First-principles data

compound	system	method	remark	result
freestanding (101)-oriented HfO2 thin film 8 cation layers thick, cut from the ferroelectric orthorhombic Pca2_1 phase	polar axis ∥ c, 1×2 cell (73 Å²), F⁻ added on the (+) face and O→F substitution on the (−) face, 1 each per cell	PBEsol on r2SCAN+rVV10 geometries	not checked against measurements	total energy of the corresponding bulk phase relative to the bulk m-phase (P21/c) 60.0 meV per cation; vacuum-level shift on going from the negatively to the positively polarised face -1.38 eV
isolated slab with 5 metal-atom layers built from bulk P42/nmc ZrO2 in the (101) orientation	(a, b, c) = (3.6, 3.6, 5.2) Å for indexing, 2:1 F-for-O exchange on both faces, 4 O replaced per face per 45 Å² cell	PBEsol on r2SCAN+rVV10 geometries	not checked against measurements	total energy of the corresponding bulk phase relative to the bulk m-phase (P21/c) 78.7 meV per cation
freestanding (001)-oriented Hf0.5Zr0.5O2 thin film 4 cation layers thick, cut from the ferroelectric orthorhombic Pca2_1 phase	[001] polar axis, layer-by-layer Hf/Zr ordering, O → 2 F exchange on both faces (2 per face per 26 Å²), faces assigned by as-cut polarity	one-shot HSE06 on r2SCAN+rVV10 orbitals and geometries	not checked against measurements	total energy of the corresponding bulk phase relative to the bulk m-phase (P21/c) 66.7 meV per cation